{"formula": "a bilayer of α-In2Se3 (fourfold side up) on α-In2Se3 (fourfold side down) sliding from AbBcA BaCcB to AbBcA CbAaC stacking", "case": "under a vertical pressure of 2 GPa, sites lettered from the bottom, anions in capitals", "xc": "r2SCAN+rVV10", "remark": "not checked against measurements", "magnitude of the electrostatic potential step across a lone α-In2Se3 layer on this lattice [V]": 1.364}